Computed values

We ran DFT-r2SCAN on an O atom (bonded to 4 Zn; 3.50 Å from the defect) at interstitial H (charge -1; as a hydroxyl; nearest metals Zn at 2.2 Å, Zn at 2.3 Å, Zn at 2.4 Å, Zn at 2.6 Å and In at 2.8 Å) in amorphous indium-zinc oxide (1:3 In:Zn) (remark: such values missed their lab check; a learned potential made the glass; it may ionize in a larger cell; metals trap two of the electrons, and in HSE06 such forms are almost never as stable as charge +1) and found that its electric quadrupole coupling constant C_Q of the O-17 nucleus is 5.15 MHz and its electric field gradient asymmetry parameter is 0.10.
When a hafnium self-interstitial in m-HfO2 (q = +4) is calculated with DFT-r2SCAN (remark: such values missed their lab check), the initial-state chemical shift of the oxygen 1s binding energy for one atom 2.4 Å from the centre of the defect, referenced to the perfect lattice is 1.16 eV, the initial-state O 1s ΔBE referenced to the defect-free host (1 atom, distance to defect center 3.3 Å, algebraic minimum over 2 nonequivalent sites at that distance) is 0.68 eV, the initial-state chemical shift of the oxygen 1s binding energy, referenced to the perfect lattice, for the atom with the higher value of 2 distinct kinds lying 3.3 Å from the centre of the defect is 0.80 eV, the initial-state chemical shift of the oxygen 1s binding energy for one atom 4.0 Å from the centre of the defect, referenced to the perfect lattice is 1.29 eV and the initial-state chemical shift of the oxygen 1s binding energy for one atom 4.3 Å from the centre of the defect, referenced to the perfect lattice is 1.25 eV.
We ran LAK + Landauer transport on the [1-10] symmetric tilt grain boundary Σ9(114) in fcc copper (remark: the same calculation in r2SCAN missed its lab check; a lower structure may exist) and found that its specific resistance is 0.122 fΩ m², its mean electron reflection probability is 12.2 % and its specific Landauer conductance (per unit area) is 0.9927 ×10¹⁵ S/m².
When an O atom (bonded to 4 In; 3.67 Å from the defect) at an O vacancy (charge +2; the missing O was bonded to 4 In; nearest metals In at 2.1 Å, In at 2.2 Å, In at 2.9 Å, In at 3.0 Å and In at 3.9 Å) in amorphous In2O3 is calculated with HSE06 on r2SCAN geometries (remark: such values missed their lab check; a learned potential made the glass), the electric quadrupole coupling constant C_Q of the O-17 nucleus is 3.76 MHz.
We ran LAK on r2SCAN geometries on an In atom (bonded to 5 O; 2.60 Å from the defect) at interstitial H (charge +1; as a hydroxyl; nearest metals In at 2.6 Å, In at 2.6 Å, Zn at 3.7 Å, Zn at 3.7 Å and Zn at 3.8 Å) in a-InGaZnO4 at a low density of 4.75 g/cm³ (remark: such values missed their lab check, which had only other elements; a learned potential made the glass; the sign means little, as η is near 1) and found that its C_Q (e²qQ/h) of ¹¹⁵In is -182 MHz.
We ran rev-vdW-DF2 on SiF2N(CH3)2 adsorbed on the Si-terminated NbSi2(10-12) surface and found that its minimum adsorbate–surface N–Si distance is 1.94 Å, its minimum adsorbate–surface Si–Nb distance is 2.60 Å, its d_min(Si_ads-Si_surf) is 2.65 Å, its carbon–nitrogen bond length in the adsorbate is 1.49 Å, its nitrogen–silicon bond length in the adsorbate is 1.92 Å and its silicon–fluorine bond length in the adsorbate is 1.62 Å.
When the product complex (PC) for the silylation TiF4(g) + SiH2Cl2(g) → Ti(SiHCl2)F3(g) + HF(g) (spin singlet) is calculated with ωB97M-V//ωB97X-D3(BJ) (remark: not checked against measurements), the enthalpy minus the summed enthalpies of the isolated reactants, all at 298 K is 157.5 kJ/mol.
When gaseous Pd(PF3) (name: (trifluorophosphine)palladium) is calculated with binary-encounter-Bethe (BEB) theory on Hartree-Fock orbitals with an ωB97M-V threshold (remark: not checked against measurements; Hartree-Fock's electronic state may differ from DFT's), the electron collisional ionisation rate coefficient in a Maxwellian plasma with kT_e = 2 eV is 3e-16 m³/s, the electron collisional ionisation rate coefficient in a Maxwellian plasma with kT_e = 3 eV is 2.2e-15 m³/s, the electron collisional ionisation rate coefficient in a Maxwellian plasma with kT_e = 5 eV is 1.3e-14 m³/s and the electron collisional ionisation rate coefficient in a Maxwellian plasma with kT_e = 10 eV is 6.6e-14 m³/s.
When the reaction RuO4 → RuO3* + O* at a full inhibitor layer of 1,3-dimethylimidazol-2-ylidene (bound by IMe → C5H7N2* + ½ H2; 3.8 per nm²), less one molecule per cell, on clean (0001) facet of Ru (slab cell with a surface area of 1.57 nm²) is calculated with r2SCAN+rVV10 (remark: not checked against measurements; from a constrained structure, not a true saddle), the saddle-point energy relative to the isolated reactants is -5.13 eV and the inhibitor-induced shift in transition-state energy (inhibited minus uninhibited surface, each at its best site) is 0.13 eV.
When the Ge–In pair (neutral atoms, isolated) (lowest-lying state found, central collision (b = 0), energy in the centre-of-mass frame) is calculated with scalar-relativistic ωB97M-V (remark: not checked against measurements), the minimum interatomic separation R_min in a collision at 1000 eV is 0.642 Å.
When an ordered monolayer of the sulfonic acid C8H18O3S (R-SO3H → RSO3* + H*, R = octyl, H* on a surface anion) on unmodified ZrO2(-111) in the monoclinic phase (molecules packed at 4.51 per nm², 2 to a cell) is calculated with rev-vdW-DF2 (remark: this kind of calculation missed its lab check; such changes were mostly too negative), the work function shift relative to the uncoated surface, from the vacuum potential step in the absence of band bending is -0.48 eV.
We ran HSE06-D3(BJ)//r2SCAN+rVV10 on the etch step HCl(g) → Cl (on 1 Al) + H (on 1 O) (HCl splitting its H-Cl bond, starting over Al and O) on bare α-Al2O3(1-102) (1.22 nm² cell) (remark: not checked against measurements) and found that its energy of adsorption before the reaction step (negative if bound) is -0.56 eV and its reaction energy referenced to the separated reactants is -2.06 eV.
When the reaction MoO2Cl2 → MoO2Cl* + Cl* at a full inhibitor layer of methanethiol (bound by MeSH → CH3S* + ½ H2; 7.8 per nm²), less one molecule per cell, on clean (110) facet of Mo (slab cell with a surface area of 1.54 nm²) is calculated with rev-vdW-DF2//r2SCAN+rVV10 (remark: not checked against measurements; a product has no bond to the surface, and might desorb; its electronic state is in doubt), the energy change of reaction from isolated reactants to adsorbed products is -0.43 eV.
We ran r2SCAN on r2SCAN+rVV10 geometries on a Cl atom (bonded to 2 Ga of the surface) of the adsorbed product of the step MoO2Cl2 → MoO2Cl* + Cl* on pristine (010) facet of β-phase Ga2O3 (coverage = 0.73/nm2) (remark: the surface is metastable, as it has a lower form; the product may have lower forms) and found that its Bader atomic charge q(Cl) in the electronic ground state is -0.55 e, its Bader charge of Cl with the core hole (hole charge included) is 0.09 e and its core-hole-induced increase in the adsorbate's Bader electron count (overestimates CT) is 0.32.
When V_N near the interface of coherently strained Al0.25Ga0.75N on GaN(0001) (6.1 Å from interface 1 into the Al0.25Ga0.75N facing the Ga-polar (0001) face of GaN, bonded to 1 Al plus 3 Ga) is calculated with DFT-HSE06 (remark: one site in one model), the M_tot (spin) for charge state +3 is 0.00 Bohr magnetons and the nearest Ga–Ga spacing across the vacancy for q = +3 is 3.92 Å.
When a carbon interstitial defect in B1 N1 (F-43m, cubic) (1 × 10²⁰ cm⁻³ defects in the +1 charge state, 1 unpaired electron each, excluding scattering by free carriers) is calculated with HSE06 (partly with r2SCAN force constants) + T-matrix and Boltzmann transport (remark: the same calculation in r2SCAN missed its lab check on dopants that give free carriers; the defect's scattering is probably a little low; leaves out scattering by the defect's spin or reorientation; from a small supercell, whose images affect the defect strongly), the defect contribution to the mean phonon scattering rate at 3 THz is 0.34 ns⁻¹, the defect contribution to the mean phonon scattering rate at 4 THz is 1.2 ns⁻¹, the defect contribution to the mean phonon scattering rate at 6 THz is 9.0 ns⁻¹, the defect contribution to the mean phonon scattering rate at 8 THz is 53 ns⁻¹, the defect contribution to the mean phonon scattering rate at 12 THz is 220 ns⁻¹ and the defect contribution to the mean phonon scattering rate at 16 THz is 150 ns⁻¹.
When the V–Cu pair (neutral atoms, isolated) (lowest electronic state found, relative to the separated-atom limit) is calculated with scalar-relativistic r2SCAN (remark: not checked against measurements), the pair potential V(r) at r = 0.5 Å is 1131.5 eV, the pair potential V(r) at r = 0.6 Å is 584.3 eV and the pair potential V(r) at r = 0.7 Å is 325.4 eV.
We ran rev-vdW-DF2 on the reaction MoNCl4* → MoNCl3* + Cl* on Mo/N-terminated β-Mo2N(001) and found that its length of the breaking Mo-Cl bond in the transition state is 3.26 Å, its imaginary frequency of the transition state (magnitude, rigid slab) is 107 cm^-1, its Bader charge on the adsorbate in the transition state (net) is -2.41 e and its zero-point vibrational energy correction to the forward reaction barrier is -0.01 eV.
When the surface reaction NH3_ads + Cl_ads → NH2_ads + HCl_ads on Si-terminated tetragonal MoSi2(112) is calculated with optB88-vdW//rev-vdW-DF2 (remark: not checked against measurements), the ΔEr (each adsorbed species calculated separately) is 1.12 eV.
We ran DFT-r2SCAN on Zn on Cd's site at the intrinsic stacking fault on (111) in Cd1 Te1 (F-43m, cubic) (q = 0) and found that its net atomic charge of Zn from Bader analysis, site nearest the fault plane is 0.64 e, its shortest interatomic distance from Zn at the site adjacent to the fault plane (closest site) is 2.684 Å, its Bader charge on Zn in the bulk-like region far from the fault is 0.63 e, its nearest-neighbor distance of Zn far from the fault is 2.682 Å and its V_rel (far from the fault) is -14.7 Å^3.
We ran B2GP-PLYP-D3(BJ)//ωB97X-D3(BJ) on the gas-phase dissociation TiF2(OH) → TiF2 + OH (remark: not checked against measurements) and found that its dissociation energy at 0 K is 5.18 eV.
We ran LAK on r2SCAN geometries on an O atom (bonded to 4 In; 3.28 Å from the defect) at an O vacancy (charge 0; the missing O was bonded to 3 In; nearest metals In at 1.8 Å, In at 2.0 Å, In at 2.0 Å, Ga at 3.2 Å and In at 3.6 Å) in amorphous In-Ga oxide (In:Ga = 1:1) (remark: such values missed their lab check; a learned potential made the glass) and found that its electric quadrupole coupling constant C_Q of the O-17 nucleus is 1.43 MHz.
We ran r2SCAN+rVV10 on the etch step (*O)3Zr(OH) + HCl(g) → (*O)3ZrCl + H2O(g) (HCl replacing OH; Zr in place of the reacting Si atom) on α-cristobalite SiO2(101) at a single-silanol coverage of 4.9 groups/nm² (1.63 nm² slab model) (remark: the saddle covers only a later part of the step; the saddle may be that of another motion; so low a frequency is only rough) and found that its lower bound for the imaginary wavenumber at the transition state is 169 cm^-1.
When In-doped layered hexagonal Al0.67Sc0.33N (12.5% of cation sites, layers held flat) (zero stress, one Al26Sc16In6N48 special quasirandom structure (SQS)) is calculated with HSE06 on r2SCAN+rVV10 geometries (remark: this method missed its lab check), the calculated Eg (counting any defect levels) is 3.0 eV.
We ran rev-vdW-DF2 on r2SCAN+rVV10 geometries on the reaction Si-N + NH3 → Si-NH2 + H-N of one molecule with one Si-N bond in Si3N4 glass (one bond chosen as representative, 1.74 Å long, coordination 4 N at the attacked Si and 3 Si at the leaving N, angles to the bond at that N 109° and 130°) (remark: the same calculation in r2SCAN+rVV10 missed its lab check on reaction energies; a learned potential made the glass; other bonds change too; the attacked bond doesn't fully break) and found that its energy of reaction from the separated gas molecule and glass, negative when energetically favored is 1.50 eV.
When (1-ethyl-1,4-cyclohexadiene)(ethylbenzene)ruthenium adsorbed on Cu2O(100) model of the Cu native oxide, with 5.6 bridging OH sites per nm² (A = 1.43 nm², P = 10 Pa) is calculated with transition-state theory on HSE06-D3(BJ)//r2SCAN+rVV10 (remark: not checked against measurements; crowded by its periodic images), the log10 θeq of the intact molecule at 250 °C, neglecting reactions is -2.6.
When an O atom (bonded to 3 Ga; 2.85 Å from the defect) at an O vacancy holding two H (charge 0; as two H on metals; the missing O was bonded to 3 Ga; nearest metals Ga at 1.6 Å, Ga at 2.0 Å, Ga at 2.1 Å, Ga at 3.5 Å and Ga at 3.5 Å) in amorphous gallium-zinc oxide (5:1 Ga:Zn) is calculated with DFT-r2SCAN (remark: not checked against measurements; a learned potential made the glass; with the core hole its sign may differ), the initial-state O 1s core-level shift (CLS) from the mean O binding energy in the defect-free film is 0.65 eV and the initial-state ΔBE(O 1s) vs. the same atom without the defect is 0.06 eV.
We ran transition-state theory on r2SCAN+rVV10 on one adsorbed Cu atom on the bare (110) surface of NiAl (remark: this method missed its lab check on barriers) and found that its rate constant k_hop(25 °C) per path, easiest direction is 220000 s⁻¹, its rate constant k_hop(100 °C) per path, easiest direction is 5.7e+06 s⁻¹, its rate constant k_hop(250 °C) per path, easiest direction is 2.4e+08 s⁻¹ and its rate constant k_hop(400 °C) per path, easiest direction is 1.9e+09 s⁻¹.
We ran scalar-relativistic r2SCAN on an isolated pair of neutral Sr and Hg atoms (lowest electronic state found) and found that its highest occupied molecular orbital energy at a separation of 1.4 Å is -3.22 eV, its highest occupied molecular orbital energy at a separation of 1.5 Å is -3.07 eV, its highest occupied molecular orbital energy at a separation of 1.6 Å is -2.92 eV, its highest occupied molecular orbital energy at a separation of 1.8 Å is -3.24 eV, its highest occupied molecular orbital energy at a separation of 2 Å is -3.16 eV and its highest occupied molecular orbital energy at a separation of 2.2 Å is -2.96 eV.
When amorphous Ir20Si80 (melt-quenched) is calculated with DFT-PBEsol (remark: not fully relaxed; a learned potential made the glass), the DOS at EF is 0.26 states/(eV atom).
When a Zn atom (bonded to 5 O; to 4 O without the defect; 3.67 Å from the defect) at an O vacancy (charge +2; the missing O was bonded to 4 Zn; nearest metals Zn at 2.1 Å, Zn at 2.5 Å, Zn at 2.6 Å, Zn at 2.7 Å and Zn at 3.7 Å) in amorphous indium-zinc oxide (1:5 In:Zn) is calculated with LAK on r2SCAN geometries (remark: such values missed their lab check; a learned potential made the glass; includes a lasting rearrangement of the glass), the ⁶⁷Zn quadrupole coupling C_Q (eQV_zz/h) is -14.5 MHz.
We ran DFT-r2SCAN on the complex formed by gallium at a substitutional site and a carbon vacancy in diamond (C) (minimum-energy geometry along the jump path) (remark: depends on the cell's size; this method missed its lab check) and found that its charge-state -2 relaxation volume, Fermi level pinned to the valence band edge is 5.9 Å^3 and its relaxation volume (charge state -2, electron reservoir at the CBM) is 4.2 Å^3.